{"formula": "layered hexagonal AlN", "sg": "P63/mmc", "case": "(10-10) surface, 8.6 Å film", "xc": "revPBE+D3", "valence band maximum below the vacuum level [eV]": 4.7, "measured": "AlN (P63mc): ionisation energy = 9.5 eV (air-exposed epitaxial film, unchanged after sputter and anneal, synchrotron ARUPS)"}
{"formula": "(010)-oriented monoclinic AlGaInP3 surface", "sg": "Cm", "case": "film 6.0 angstroms in thickness", "xc": "PBE", "valence band maximum below the vacuum level [eV]": 5.5}
{"formula": "(0001)-oriented beta-Ge3N4 surface", "sg": "P6_3/m", "case": "film 7.8 angstroms in thickness", "xc": "HSE06@PBE", "valence band maximum below the vacuum level [eV]": 6.8}
{"formula": "rhombohedral InTe", "sg": "R3m", "case": "sheet, 1-layer", "xc": "PBE+D3(BJ)", "valence band maximum below the vacuum level [eV]": 5.5}